Calculated properties

GGA-PBE run on Y2ScGaN4 (yttrium scandium gallium nitride) (R3m, rhombohedral) finished: average electron effective mass = 0.30 m0
r²SCAN run on MgSnSiO5 (Amm2) finished: average electron effective mass = 0.38 m0
optB88-vdW run on GeSeS (Cc, monoclinic) finished: average electron effective mass = 0.37 m0
LDA run on Sc2InAl3Mg3O12 (Cm, monoclinic) finished: average electron effective mass = 0.41 m0
PBE+D3(BJ) run on La4Al3GaO12 (R-3) finished: average electron effective mass = 1.12 m0
r²SCAN run on Na5ReO6 (C2/m) (remark: doubtful) finished: average electron effective mass = 1.68 m0
LDA run on Cd2HfGeO6 (R3, rhombohedral) finished: average electron effective mass = 0.27 m0
PBE+D3(BJ) run on Be2CdZnSe4 (beryllium cadmium zinc selenide) (Cm, monoclinic) finished: average electron effective mass = 0.17 m0